{"compound": "cubic HfRu3C", "space_group": "#221", "system": "neutral V_Ru, 40-atom supercell, elemental reference states", "method": "DFT (r2SCAN)", "formation energy [eV]": 1.86}
{"compound": "tetragonal SrPd4Bi2", "space_group": "#140", "method": "DFT (r2SCAN)", "lattice constant a [Å]": 8.372, "lattice constant c [Å]": 8.710}
{"compound": "TiV5Sb2", "space_group": "P-4m2", "system": "Bi substituting for Sb, 1 in 8", "method": "hybrid DFT (HSE06)", "density of states within about 0.4 eV of the Fermi level [states/eV per atom]": 0.624}
{"compound": "rhombohedral Zn6InGa8(0001) slab", "space_group": "#148", "system": "9.4 Å thin film", "method": "HSEsol", "density of states within about 0.2 eV of the Fermi level [states/eV per atom]": 0.334}
{"compound": "PbHgSeS", "space_group": "Pm", "method": "DFT (PBEsol)", "volume [Å³/atom]": 27.6}
{"compound": "Pd4Au3Sn2", "space_group": "C2/m", "method": "HISS", "density of states within about 0.2 eV of the Fermi level [states/eV per atom]": 0.226}
{"compound": "tetragonal MgScCo4B4", "space_group": "#123", "system": "neutral V_B (site 1 of 2), 40-atom simulation cell", "method": "DFT (r2SCAN)", "remark": "doubtful: the average over energy may be far from the value at the Fermi level itself, and can even change the other way", "density of states within about 0.4 eV of the Fermi level [states/eV per atom]": 0.421}
{"compound": "Ca2Cu4GaSi3", "space_group": "P-4m2", "system": "neutral Cu vacancy (site 3 of 3), 30-atom cell, from the pure elements", "method": "DFT (PBEsol)", "remark": "doubtful", "formation energy [eV]": 0.99}
{"compound": "tetragonal Sr2Pt4AlGe3", "space_group": "#115", "system": "neutral V_Pt (site 1 of 3), 30-atom supercell, elemental reference states", "method": "PET-MAD-S 1.6 (machine-learned potential)", "formation energy [eV]": 1.30}
{"compound": "orthorhombic WVO4(100) slab", "space_group": "#31", "system": "5.6 Å thin film", "method": "DFT (r2SCAN)", "largest spin moment on one atom [μB]": 1.511}
{"compound": "Sc2MnMoO6", "space_group": "R3", "method": "DFT-LDA", "remark": "doubtful", "density of states within about 0.4 eV of the Fermi level [states/eV per atom]": 0.404, "spin polarisation near the Fermi level [%]": -66.27, "largest spin moment on one atom [μB]": 3.961}
{"compound": "tetragonal SrTiNiAs2(100) slab", "space_group": "#119", "system": "5.9 Å thin film", "method": "hybrid DFT (HSE06)", "remark": "doubtful", "spin polarisation near the Fermi level [%]": -52.22}